At the r2SCAN meta-GGA level, Ta2Nb2CN3 (space group I4/mmm) (under 2.5 GPa pressure) shows a density of states within about 0.2 eV of the Fermi energy of 0.446 states/eV per atom.